DFT-PBEsol predicts that tetragonal intermetallic HfIr₈ (space group I4/mmm) has an energy of formation of -0.24 eV per atom.

vdW-DF-C09 gives rhombohedral zirconium aluminum nitride Zr₆AlN (space group R3̄) (remark: doubtful: it includes the strain energy of another functional's geometry) an energy of formation of -0.64 eV per atom.

r2SCAN+SOC predicts that orthorhombic indium telluride In₂Te (space group Cmcm) has an energy of formation of -0.25 eV per atom. When In2Te (phase not stated) is measured, the formation enthalpy is -19.1 kcal/mol, or -0.276 eV/atom (298 K).

DFT-PBEsol predicts that monoclinic Sr₂N₂F (space group C2/c) has an energy of formation of -1.63 eV per atom.